Simulation summary

Calculations on a Ga atom (bonded to 4 O at 1.82 to 1.88 Å) (the lower in coupling of 2 such) in amorphous In-Ga-Zn oxide (In:Ga:Zn = 2:1:2) (defect-free, quenched sample 5) with HSE06 on r²SCAN geometries (remark: such values missed their lab check; a learned potential made the glass) yield a C_Q(⁷¹Ga) of 16.2 MHz.
Calculations on the reaction cyclo[CCCHCHCH]* → CCHCHCHC* on Al-terminated D023-ZrAl3(110) with harmonic transition-state theory on optB88-vdW//rev-vdW-DF2 (remark: the same calculation in rev-vdW-DF2 missed its lab check on barriers) yield a base-10 logarithm of the forward reaction rate constant in s⁻¹ at 200 °C of 3.9, a base-10 logarithm of the forward reaction rate constant in s⁻¹ at 300 °C of 5.6, a base-10 logarithm of the forward reaction rate constant in s⁻¹ at 400 °C of 6.8 and a lg(k_rev/s⁻¹) at 300 °C of 9.4.
Calculations on atomic oxygen occupying a subsurface interstice of the stepped Ru(10-15) facet (4.9 O/nm² adlayer (5 per cell), weakest-bound atom placed in its most stable position at most 2.15 Å beneath the surface, all others adsorbed) with rev-vdW-DF2 yield a perpendicular height of oxygen measured from the outermost atoms of the clean surface of -0.71 Å, a closest oxygen–ruthenium contact distance of 1.98 Å, a distance from O to its nearest O neighbor in the adlayer of 2.67 Å and a Bader charge on O of -0.90 e.
Calculations on the reaction Ni(tmeda)Cl2* + Al(CH3)3* → Ni(tmeda)Cl* + Al(CH3)3Cl* on Al-terminated NiAl(100) (tmeda: tetramethylethylenediamine) with rev-vdW-DF2 (remark: this method missed its lab check; the barrier may be far too high, as the path may not begin at the reactant's lowest pose; only an estimate, as no saddle converged) yield a ΔE‡ from the separately adsorbed reactants of 0.32 eV.
With ωB97X-D3(BJ), we obtain for the RhCl3 + CH3SH → Rh(CH3S)Cl2 + HCl TS (protolysis, gas phase) (on the triplet surface) an absolute value of the imaginary frequency of 268 cm⁻¹, an overall charge on the first reactant's atoms by Hirshfeld (stockholder) partitioning of -0.14 e and a net spin population (α − β) on the first reactant moiety of 2.03.
Calculations on the dication [Zn(C6H18N4)(H2O)2]²⁺ in water (distorted octahedral, singlet, ligand bound by 4 amine N; ligand, in any protonation state: triethylenetetramine) with B3LYP-D4/C-PCM with no outer waters yield a shortest interatomic distance from Zn to the ligand's amine N of 2.122 Å, a maximum Zn–N_amine distance of 2.177 Å, a shortest Zn–OH2 bond length of 2.252 Å and a longest Zn–water bond distance of 2.352 Å.
With transition-state theory on r²SCAN+rVV10, we obtain for the reaction O-GaMe2* + H2O → O-GaMe(OH)* + CH4 (co-reactant's ligand exchange; following O-H* + GaMe3 → O-GaMe2* + CH4; the grafted Ga is bonded to one O and one OH of the surface) on hydroxylated monoclinic HfO2(-111), with 2.3 terminal OH and 2.3 bridging OH per nm² (calculated in a cell of 1.31 square nanometers) (remark: this method missed its lab check on barriers; a higher saddle may lie on the way; the barrier may be largely the molecule's release from another site) a log10 of the pseudo-first-order rate constant (s⁻¹) for reaction of a free site with the gas at 1 Torr and 400 °C of 3.2, a log10 k for the surface reaction of the adsorbed reactant (k in s⁻¹, 100 °C) of -2.8, a log10 k for the surface reaction of the adsorbed reactant (k in s⁻¹, 200 °C) of 0.4, a log10 k for the surface reaction of the adsorbed reactant (k in s⁻¹, 300 °C) of 2.5 and a log10 k for the surface reaction of the adsorbed reactant (k in s⁻¹, 400 °C) of 4.0.
With r²SCAN+rVV10, we obtain for the Mo monomer on Al(111) with a quarter of the first-layer atoms replaced by Sn (remark: not checked against measurements; a lower route may have been missed; the adatom is metastable, as it's lower once it enters or rearranges the surface; the adatom is partly embedded, or the surface buckles under it; the added element's arrangement is assumed) an adatom migration barrier for hopping in the most favourable direction of 1.300 eV and an exchange-mechanism migration barrier of the adatom at the surface of 0.496 eV.
Calculations on the reactant complex of the gas-phase ligand exchange MoOF4 + Al(N(CH3)2)3 → MoO(N(CH3)2)F3 + Al(N(CH3)2)2F (spin singlet) with ωB97X-D3(BJ) yield an entropy difference ΔS vs. free reactants (298 K, 1 bar) of -180.3 J/(mol K), a d(O–Al) of the additional bond between the reactants of 1.91 Å, a bond order (Mayer) of the additional O···Al bonding interaction between the reactants of 0.53 and an overall charge on the first reactant's atoms by Hirshfeld (stockholder) partitioning of -0.06 e.
With harmonic transition-state theory on RPBE//rev-vdW-DF2, we obtain for the formation of SiH2Cl* and Cl* from SiH2Cl2* on the Co/Si-terminated CoSi(100) slab with PF3 preadsorbed at a surface density of 4.3 nm⁻² (1.17 nm² of surface per periodic cell) (remark: the barrier may be too low, as DFT didn't follow the whole path) a log10 of the reverse rate constant in s⁻¹ at 300 °C, per site at unit coverages of 1.4 and a decadic logarithm of the reactive sticking coefficient at 300 °C in the absence of blocking by the layer of -19.1.
Calculations on O vacancy near the amorphous HfO2/amorphous SiO2 interface (model 2) (1.8 Å into the amorphous HfO2 from interface 1, total charge 0, reaction: among the atoms of the O vacancy + H2, a step that breaks Hf-O, Hf-O, Hf-H, Hf-H, Hf-O and Hf-O and forms Hf-H, Hf-H, Hf-O and Hf-H) with r2SCAN (remark: one path at one site in one model; not checked against measurements) yield a ΔE_rxn of -0.75 eV.
With RPBE//r²SCAN+rVV10, we obtain for the reaction Hf* + en(g) → Hf(en)* (en = ethylenediamine) at a top Hf atom (originally bonded to 6 F) on (100) HfF4 (simulation cell with a 1.52 nm² cross-section parallel to the surface) (remark: not checked against measurements) a reaction energy of ligand uptake of -1.26 eV.
With TASK, we obtain for O interstitial near the amorphous HfO2/amorphous Al2O3 interface (at a depth of 1.7 Å in amorphous Al2O3 from interface 1, bonded to 2 Al + 1 Hf for q = +2 and to 3 Al for q = -2) (remark: one site in one model; shallow levels aren't counted; includes a wider rearrangement of the stack; the defect moves or rebonds away from this site; its depth differs with its charge) a stable defect charge at EF − EV = 0, with EV that of a-HfO2 of 2 e and a charge state of lowest formation energy at the conduction band minimum of amorphous HfO2 of -2 e.
Calculations on the reaction CH3OH* → CH3* + OH* on Ir(111) precovered with 1.9 hfac per nm² (1.61 nm² cell, hfac: hexafluoroacetylacetonate) with r²SCAN+rVV10//rev-vdW-DF2 (remark: not checked against measurements; the layer rearranges into a higher form than its reference, and a lower one may exist) yield an energy change of the surface reaction, each species adsorbed on its own of 0.20 eV.
Calculations on a Zn atom (bonded to 4 O; 3.71 Å from the defect) at an O vacancy (charge 0; the missing O was bonded to 2 In and 1 Ga; nearest metals In at 1.7 Å, Ga at 1.8 Å, In at 2.6 Å, Zn at 3.7 Å and Ga at 3.8 Å) in In-Ga-Zn oxide (amorphous, 10:1:1 metal atomic ratio) with LAK on r²SCAN geometries (remark: such values missed their lab check; a learned potential made the glass) yield a ⁶⁷Zn C_Q of -24.8 MHz.
Calculations on Mo on In's site next to a vacancy of In in bixbyite In2O3 (space group Ia-3) (charge 0, on the In site with 6 O at 2.18 Å and the In site with 6 O at 2.13 to 2.23 Å, atom: In with 6 O at 2.09 to 2.62 Å, 3.4 Å from the defect) with HSE06 ΔSCF on r²SCAN geometries (remark: such values missed their lab check, which had only other elements) yield an indium 3d core-electron binding energy minus its value at the same site in the defect-free lattice of 0.05 eV and an In 3d core-level binding energy shift relative to the average over In sites in the perfect crystal of 0.06 eV.
With r²SCAN on r²SCAN+rVV10 geometries, we obtain for the reaction Na-O + H2 → Na-H + H-O of one molecule with one Na-O bond in amorphous Na2Si2O5 network (one representative site: d(Na–O) = 2.23 Å, attacked Na neighbors 5 O, leaving O neighbors 1 Si + 3 Na, ∠Na–O–X = 97°, 97°, 134° from this bond) (remark: the same calculation in r2SCAN+rVV10 missed its lab check on reaction energies; a learned potential made the glass; other bonds change too; the search is unsure in glasses with a metal; the attacked bond doesn't fully break) a reaction energy ΔE referenced to the isolated molecule and the bare glass, negative if favorable of 1.76 eV.
Calculations on gaseous CClBrI (name: bromochloroiodomethyl radical) with binary-encounter-Bethe (BEB) theory on G0W0 levels//ωB97X-D3(BJ) (remark: not checked against measurements) yield an electron ionization (EI) cross-section peak energy of 62 eV.
With ωB97X-D3(BJ), we obtain for the gas-phase abstraction Cu(hfac)(cod) + H → Cu(cyclo[CH2CH2CHCHCH2CHCHCH])(hfac) + H2 (cod: 1,5-cyclooctadiene, hfac: hexafluoroacetylacetonate) a Cu Hirshfeld charge (first product) of 0.44 e, a d(H–H) of the new bond in the second product of 0.76 Å and a Mayer bond order of the new H-H bond in the second product of 1.00.
With HSE06 ΔSCF on r²SCAN+rVV10 geometries, we obtain for an O atom (in HO3Ru; bonded to Ru) of reacted RuO4 (split into GeHO3Ru (with GeH from the slab, on Ge) and O (on Ge)) on Ge(100)-(2×1), with one H on each dimer atom (coverage 0.78 per nm²) (remark: its lab check passed, but had no case like this; other products may be lower; less sure, as electrons probably drifted into a level that the hole pulls down) an O 1s BE (vs. E_vac of the adsorbate-free surface, one-point calibration to experiment) of 535.10 eV.
With r²SCAN+rVV10, we obtain for antipolar orthorhombic Pbca ZrO2 with cation fractions of 6.25% strontium and 12.5% niobium (fully relaxed Zr26Nb4Sr2O64 supercell, one special quasi-random structure) an effective coordination number of oxygen of 3.3 and a mean O bond length of 2.132 Å.
Calculations on a Si dangling bond (backed by two Si and one O) with added NH2 near the interface of SiO2 on Si0.75Ge0.25(001) strained to Si (distance from interface 2 into the Si0.75Ge0.25: 0.8 Å) with r2SCAN (remark: one site in one model; its depth differs with its charge; this method missed its lab check) yield a d(N-H), q = 0 of 1.009 Å, a harmonic-approximation N-H stretch wavenumber ν̃ at q = 0 of 3559 cm⁻¹, a N-H stretch wavenumber with anharmonic correction, charge 0 of 3407 cm⁻¹, a harmonic N–deuterium stretch wavenumber, q = 0 of 2600 cm⁻¹ and an anharmonic N-D stretch wavenumber at charge state 0 of 2519 cm⁻¹.
Calculations on the band of the O-H stretch of OH bonded to Si (mixed with the O-H stretch of weakly hydrogen-bonded OH bonded to Si; the lower in wavenumber of 2 such; one mode per cell) at the reacting site before the step La-O-H* + HfCl4 → La-O-HfCl3* + HCl (earlier: LaCp3 binds at O-H and loses Cp as CpH, then H2O replaces the grafted group's Cp with OH, releasing CpH (twice)) on α-cristobalite SiO2(101) with 4.9 single silanols per nm² (1.6 nm² cell) with PBEsol (remark: other bonds also changed, which the equation doesn't show) yield a d_avg of the bonds involved in the stretching mode of 0.976 Å.
With r²SCAN-D4//ωB97X-D3(BJ), we obtain for the gas-phase insertion Al(CH3CH(CH3)O)(CH3)2 + GeH2 → Al(CH3CH(CH3)O)(GeH2CH3)(CH3) a heat of reaction ΔH at 298 K of -180.7 kJ/mol.